At the HSE06 ΔSCF on r²SCAN geometries level, a nearest-neighbor Ga_i–Ca_Ga pair in β-gallium sesquioxide in C2/m (charge 0, on the Ga site with 6 O at 1.94 to 2.07 Å, atom: Ga with 4 O at 1.94 to 2.04 Å and 1 Ga at 2.25 Å, part of the defect) (remark: such values missed their lab check, which had only other elements) shows a Ga 2p XPS chemical shift vs. the mean of all gallium sites in the defect-free crystal of -0.76 eV.
At the PBEsol ΔSCF on HSE06 geometries level, a Ga atom (bonded to 1 O at 1.84 Å, 1 F at 1.87 Å and 2 As at 2.45 to 2.54 Å; bonded to the added F; 0.6 Å into the In0.5Ga0.5As from the interface) at a Ga dangling bond (backed by two As and one O) with added F (charge 0; at the interface) in a stack of Al2O3/cation-terminated In0.5Ga0.5As(001) (remark: atoms' shifts narrowly missed their lab check; one small model of the interface; the alloy is an ordered stand-in) shows a Ga 2p core-level shift relative to the same atom in the defect-free structure of 0.39 eV, a ΔEB^initial(Ga 2p) vs. the same atom without the defect of 0.14 eV and a core-hole screening contribution to the Ga 2p shift with respect to the same atom in the absence of the defect of 0.25 eV.
According to LAK ΔSCF on r²SCAN geometries, a metal with a share of the trapped electrons at an O vacancy (charge 0) in amorphous indium gallium zinc oxide with an atomic ratio of In:Ga:Zn = 5:1:6 (remark: not checked against measurements; a learned potential made the glass; some sites may ionize in a larger cell; some sites include a lasting rearrangement of the glass) has an average Ga 2p binding energy shift for 7 sites occupied by Ga, with respect to the Ga average in the defect-free film of -0.48 eV, a Ga 2p binding energy minus its mean value in the defect-free film (minimum over 7 Ga sites) of -0.97 eV, an Eb(Ga 2p, highest of 7 Ga sites) − Eb(Ga 2p, defect-free film mean) of 0.02 eV, a Ga 2p binding energy shift scatter (1σ, 7 sites where the selected atom is Ga) of 0.30 eV, an average In 3d binding energy shift for 26 sites occupied by In, with respect to the In average in the defect-free film of -0.32 eV and an In 3d binding energy minus its mean value in the defect-free film (minimum over 26 In sites) of -0.79 eV.
According to r²SCAN ΔSCF on HSE06 geometries, a Ga atom (bonded to 4 O at 1.81 to 1.91 Å; 3.8 Å from the defect's centre; 2.8 Å into the amorphous InGaZnO4 from the interface) at interstitial O (charge +2; 6.2 Å into the amorphous InGaZnO4 from the interface) in a stack of amorphous SiO2 on amorphous InGaZnO4 (remark: atoms' shifts narrowly missed their lab check; one small model of the interface; includes a wider rearrangement of the stack; an unsure alignment; atoms move off their sites) has a ΔEB(Ga 2p) referenced to the average line position inside the a-InGaZnO4 layer without the defect of 0.24 eV.
According to HSE06 ΔSCF on r²SCAN geometries, a Ga atom (with a share of the trapped electrons; neighbours O at 1.87, 1.91 and 1.98 Å; nearest metal In at 2.68 Å; 1.53 Å from the defect) at an O vacancy (charge 0; the missing O was bonded to 2 In, 1 Ga and 1 Zn; nearest metals Ga at 1.5 Å, In at 2.1 Å, In at 2.6 Å, Zn at 2.9 Å and Zn at 3.0 Å) in amorphous indium gallium zinc oxide with an atomic ratio of In:Ga:Zn = 3:2:1 (remark: not checked against measurements; a learned potential made the glass) has a core-electron binding energy shift ΔCEBE of Ga 2p from the Ga mean in the defect-free film of -0.55 eV.
According to LAK ΔSCF on r²SCAN geometries, a Ga atom (neighbours O at 1.84, 1.89 and 1.91 Å; H at 1.55 Å; nearest metal Zn at 2.95 Å; 1.55 Å from the defect) at an O vacancy holding one H (charge +1; as H on metal; the missing O was bonded to 1 In and 2 Ga; nearest metals Ga at 1.8 Å, Ga at 2.2 Å, In at 3.3 Å, In at 3.4 Å and Ga at 3.5 Å) in amorphous indium gallium zinc oxide with an atomic ratio of In:Ga:Zn = 1:2:1 (remark: not checked against measurements; a learned potential made the glass; without the cell's charged background, about 0.2 eV higher per unit of positive charge) has a core-electron binding energy shift ΔCEBE of Ga 2p from the Ga mean in the defect-free film of -0.15 eV.
At the r²SCAN ΔSCF level, Mg_Ga in zinc-blende gallium monophosphide (charge -1, atom: Ga with 4 P at 2.32 to 2.37 Å, 3.9 Å from the defect) (remark: such values missed their lab check, which had only other elements; one k-point can split like atoms by about 0.3 eV) shows a Ga 2p binding energy shift with respect to the pristine bulk of -0.33 eV, an initial-state contribution to the Ga 2p core-level shift relative to the perfect crystal of -0.33 eV and a core-hole screening component of the gallium 2p XPS chemical shift vs. the defect-free crystal of 0.00 eV.
According to HSE06 ΔSCF on r²SCAN geometries, a Ga atom (with a share of the trapped electrons; neighbours O at 1.89, 1.95 and 1.97 Å; nearest metal Ga at 2.52 Å; 1.97 Å from the defect) at an O vacancy holding one H (charge -1; as H on metal; the missing O was bonded to 1 In and 2 Ga; nearest metals Ga at 1.3 Å, Ga at 2.0 Å, In at 2.2 Å, Ga at 3.5 Å and Ga at 3.6 Å) in a-InGaO (In:Ga = 1:5) (remark: not checked against measurements; a learned potential made the glass; metals trap two of the electrons, and in HSE06 such forms are almost never as stable as charge +1; without the cell's charged background, about 0.2 eV higher per unit of positive charge) has a core-electron binding energy shift ΔCEBE of Ga 2p from the Ga mean in the defect-free film of -1.24 eV.